Calculated properties

[HSE06 hybrid DFT] MgO3Zr in R3c: calculated direct gap E_g^dir = 6.46 eV, calculated E_g^SOC = 6.44 eV
[G0W0@r2SCAN] kesterite Ag2GeS4Zn in I-4: p-type Fermi surface complexity factor N_v*K* from G0W0 = 1.2, G0W0 hole effective mass along the lightest direction = 0.68 mₑ, one-shot GW effective mass of holes in the heaviest direction = 1.14 mₑ, assured hole complexity factor (G0W0) = 1.2, assured m*_DOS,h (G₀W₀) = 1.06 mₑ
[r2SCAN meta-GGA] IrSc3Zn2 in Cmmm, (100)-oriented surface: E_surf = 1.45 J/m2
[at 0 K, r2SCAN+rVV10] ZnIn2SnP4 in I-42m: maximum clamped Pockels coefficient r^S = 2.70 pm/V, maximum clamped electro-optic figure of merit n³r = 86.3 pm/V, maximum ratio of clamped n³r to the dielectric constant in the field direction = 6.82 pm/V
[HSE06 hybrid DFT] OPRuTm in P4/nmm: formation energy per atom = -2.22 eV/atom
[r2SCAN meta-GGA] VGe2 in P6222: photon-energy span of the hyperbolic band = 0.00 eV, chroma C* = 3, lightness index L* = 77, a* (+ red, − green) = 2, color coordinate b* = 3, lowest of the three principal plasma energies = 2.65 eV
[r2SCAN meta-GGA] La3Mn4Sn4 in Immm, (001)-oriented surface: E_surf = 1.13 J/m2
[G0W0 with the Bethe-Salpeter equation (from r2SCAN)] layered perovskite O4Sr2Ti: lowest zero-momentum exciton energy E_X (G0W0/BSE) = 3.90 eV, calculated exciton binding energy included in the optical gap = 0.42 eV
[r2SCAN+rVV10] Ca2Sb2O7 in Imma, (001) surface: E_surf = 1.87 J/m2
[perturbation theory (r2SCAN)] LiAlTe2 in I-42d: electronic dielectric constant supplied to AMSET = 5.6
[HSE06 hybrid DFT] HfGeSe3 in Pnma: calculated VBM–CBM gap = 1.31 eV
[r2SCAN meta-GGA] Ba2Ag3In2 in Cmcm: bulk resistivity at room temperature = 53.0 micro-ohm cm
[r2SCAN0] ordered Sr0.5Ca0.5O in P4/mmm: formation energy per atom = -3.03 eV/atom
[r2SCAN meta-GGA] FeGa3Mn2 in Cmce: atomic volume = 13.7 A^3/atom
[rev-vdW-DF2] ISY in Pmmn: calculated VBM–CBM gap = 2.47 eV
[r2SCAN meta-GGA] ordered Mg0.25Zn0.75S in P-43m: formation energy per atom = -1.14 eV/atom